Computed values

Q: What does DFT (r2SCAN) give for the (31-1) surface of Ti₂Pd₅ intermetallic (C2/c)?
A: The surface energy is 1.89 J/m².

Task: estimate the DFT (r2SCAN) result for Ca₆GeO₈(210) surface (Fm-3m).
Answer: surface energy 1.11 J/m²

Q: What does DFT (r2SCAN) give for TcW₇Ba₁₅TlO₄₀(20-1) surface (Cm)?
A: The surface energy is 0.48 J/m².

Q: What does r2SCAN+rVV10 give for the (122) surface of thallium silver iodide (Tl₃AgI₄) (Pmmn)?
A: The surface energy is 0.26 J/m².

Task: estimate the DFT (r2SCAN) result for the (112) surface of WIrPt2 (I-4m2).
Answer: surface energy 2.21 J/m²

Task: estimate the r2SCAN+rVV10 result for rocksalt niobium carbide(100) surface (Fm-3m).
Answer: surface energy 1.87 J/m²
When NbC (Fm-3m) is measured, the mean surface energy is 2.35 J/m².

Q: What does DFT (r2SCAN) give for Ga₃BAs₄(230) surface (Pmn2₁)?
A: The surface energy is 0.67 J/m².

Q: What does r2SCAN+rVV10 give for the (120) surface of P₄S₃I₂ (tetraphosphorus trisulfide diiodide) (Pnma)?
A: The surface energy is 0.18 J/m².